Simulation summary

Nb migration by the interstitial mechanism in Ti2N in P42/mnm was studied in r²SCAN, where its magnetic moment of Nb at the transition state equals 0 μB, its relaxation volume ΔV_rel at the transition state equals 15.2 Å^3, its nearest niobium-titanium distance at the transition state equals 2.31 Å and its nearest niobium-nitrogen distance at the transition state equals 2.39 Å.
Within r²SCAN, migration of the niobium interstitial in WSi2 (tungsten disilicide) in I4/mmm, No. 139 is found to have a magnetic moment of the niobium atom in the minimum-energy configuration of 0 μB, a relaxation volume in the lowest-energy state of 31.2 Å^3, a closest Nb-Si contact in the lowest-energy structure of 2.49 Å and a closest Nb-W contact in the lowest-energy structure of 3.22 Å.